DFT results

r2SCAN gives Sr$_2$CaPbTe$_4$ in P2/m a formation energy from the elements of -1.61 eV atom⁻¹. r2SCAN predicts that ordered Zn$_{0.5}$Hg$_{0.5}$Se$_{0.5}$Te$_{0.5}$ in P3m1 (biaxial ε$_∥$ = +1.5%, (001) plane) has an energy relative to the unstrained structure of 3.369 meV per atom and a mean in-plane stress σ$_∥$ (positive = tensile) of 1.232 GPa.